Simulation summary

cubic Fr2NaAsBr6 [Fm-3m], (110) surface, 15.6 Å thick / hybrid DFT (HSE06) / mean NN distance: 2.875 angstrom / film thickness t from the outermost nuclear positions: 15.89 angstrom / shortest interatomic distance d_min: 2.430 angstrom
trigonal Sr2MgS3 [P-3m1], neutral Mg monovacancy, 24-atom supercell / DFT (r2SCAN) (remark: doubtful: the moment doesn't fit the electron count, so bands are partly filled on this k-mesh) / net μ_spin per cell: 1.898 Bohr magnetons / maximum site-projected spin moment: 0.248 Bohr magnetons
FeSbSe [P21/c], (100) surface, 11.3 Å film / HISS / ionization energy: 5.46 eV
BaNb5O8 [P4/m], neutral Nb vacancy (4-fold site), 28-atom cell, from the pure elements / SevenNet-l3i5 (machine-learned potential) / energy of formation: 3.70 eV
tetragonal Co2PtPd [P4/nmm], (100) surface, 8.0 Å thick / hybrid DFT (HSE06) / WF: 4.73 eV
cubic RaPo [Fm-3m] / DFT-PBEsol / elastic stiffness coefficient c44: 8.46 GPa / Voigt-Reuss-Hill Poisson ratio ν_VRH: 0.275 / polycrystalline longitudinal sound velocity: 2.488 km/s / shear sound speed (polycrystalline): 1.387 km/s / θ_D from elastic constants: 126.3 K
monoclinic YC2 [C2/m], N atom occupying a C lattice site (next to 1 C), substituted fraction x = 1/16 / DFT (r2SCAN) / length of lattice vector a: 5.115 angstrom / lattice parameter b: 5.077 angstrom / lattice constant c: 6.115 angstrom / avg. dopant–NN distance: 1.369 angstrom / volume change per atom: -1.549 %
NbCo2Al3 [P4/mmm], (110) surface, 6.0 Å film / DFT (r2SCAN) / E_surf: 2.32 J m-2
cubic Pd2P [Fm-3m], Zn atom occupying a Pd lattice site, substituted fraction x = 1/16 / r²SCAN+SOC / average DOS within approximately ±0.4 eV of the Fermi level: 0.559 states/eV per atom
ScHfIrCu [F-43m] / SevenNet-0 (machine-learned potential) / polycrystalline longitudinal sound velocity: 3.822 km/s / shear sound speed (polycrystalline): 1.193 km/s / θ_D from elastic constants: 156.6 K
tetragonal spinel ZnV2O4, Mn atom occupying a vanadium lattice site, substituted fraction x = 1/8 / DFT (r2SCAN) (remark: doubtful: the run may have ended in a false, metastable or unconverged electronic or spin state) / substitution energy E_sub: 1.20 eV
tetragonal Au5AgSb [P4/mmm], Cd atom occupying a Sb lattice site, substituted fraction x = 1/4 / MS-B86bl / average DOS within approximately ±0.4 eV of the Fermi level: 0.349 states/eV per atom